Calculated properties

At the r2SCAN on r2SCAN+rVV10 geometries level, a Co atom (in C2CoO2; bonded to 2 C, and to 2 O of the surface) of the adsorbed product of the step O-H* + CoCp(CO)2 → O-Co(CO)2* + CpH on surface-hydroxylated (0001) α-Al2O3 (areal density of bridging OH = 15.3 nm⁻²) (0.73 nm⁻² coverage) (remark: the product may have lower forms) shows a Co Bader charge (ground state) of 0.80 e. According to r2SCAN on r2SCAN+rVV10 geometries, a surface Co atom (bonded to 9 Co, and to Ta of the adsorbate; 0.2 Å below the adsorbate-free surface's top heavy atom) beside the adsorbed product of the step TaCl5 → TaCl4* + Cl* on adsorbate-free Co(0001) (1.19 nm⁻² coverage) (remark: the product may have lower forms) has a Co Bader charge (ground state) of -0.45 e, a final-state partial charge on Co from Bader analysis, including the charge of the core hole of -0.46 e, a m_spin at the Co site (ground state) of 1.17 μB and a local spin moment m_s(Co) with the core hole present of 0.16 μB.